DFT results

Crystal & Space group & Functional & Remark & Lowest optical phonon at the zone centre (negative if imaginary) [cm⁻¹] \\
\hline
PdPt3Ge2 & Pmc21 & PBEsol & - & 47.96 \\
Ti4GeSi & #124 & MACE-MPA-0 (machine-learned potential) & - & 97.07 \\
Ba3Pd2Ge4 & #12 & PBEsol & - & 57.41 \\
Mn2FeCo & I-4m2 & PBEsol & doubtful & 202.2 \\
Mg2Cd3Se2Te3 & #8 & PBEsol & - & 33.21 \\
PbGe2F6 & #12 & PBEsol & - & -29.50 \\
CrV2MoN4 & P3m1 & r²SCAN & - & 153.7 \\
CaYPt2 & P4/mmm & PET-OMat-S (machine-learned potential) & - & 67.61 \\
Ca2MnO4 & Pbam & MACE-MPA-0 (machine-learned potential) & - & 128.1 \\
Ca2MgRh3 & #194 & MACE-MPA-0 (machine-learned potential) & - & 60.89 \\
LaTiIr2Ga & #119 & PET-OMat-S (machine-learned potential) & - & 81.32 \\
NiMoO4 & Cmcm & PBEsol & - & 112.4 \\
CoNiSn4 & #166 & PET-OMat-S (machine-learned potential) & - & 70.98 \\
AgCu2Al2 & #127 & PBEsol & - & 29.64 \\
BaVN3 & #63 & PET-OMat-S (machine-learned potential) & - & -31.23 \\
CaNi4Sb2 & #136 & PBEsol & - & 69.27 \\
ScHf2NiCu2Al3 & Amm2 & MACE-MPA-0 (machine-learned potential) & - & 86.98 \\
Sr6Rh2Ag & #162 & SevenNet-0 (machine-learned potential) & - & 50.44 \\
Mg4Pd3Au & #166 & EAM (force field) & - & 64.62 \\
KNaCd2Sb2 & #164 & PBEsol & - & 42.79 \\
Ag3SF2 & Immm & PET-MAD-S 1.6 (machine-learned potential) & - & 28.54 \\
Nb4GaC2P & #187 & PBEsol & - & 106.8 \\
La2AsBi & #166 & PBEsol & - & 91.34 \\
ScZr4N4 & #87 & PET-MAD-S 1.6 (machine-learned potential) & - & 178.9 \\
Ir2Co5 & #12 & MACE-MPA-0 (machine-learned potential) & - & 96.56 \\
Pd6Au5Al & #71 & MACE-MPA-0 (machine-learned potential) & - & 51.50 \\
CaLaZnIn & F-43m & PBEsol & - & 83.85 \\
BaZn2AsSb & #129 & PET-OMAD-S (machine-learned potential) & - & 56.45 \\
KHSe3 & P-1 & PET-OMat-S (machine-learned potential) & doubtful: it relaxed to a cell whose proportions differ from the given one's by over 8% & 15.67 \\
Be2Zn3SSe4 & Cm & PET-MAD-S 1.6+D3(BJ) (machine-learned potential) & - & 68.98 \\
Ti3CN2 & #129 & PBEsol & - & 142.8 \\
Ti4WGe3 & #140 & PET-OMAD-S (machine-learned potential) & - & 92.23 \\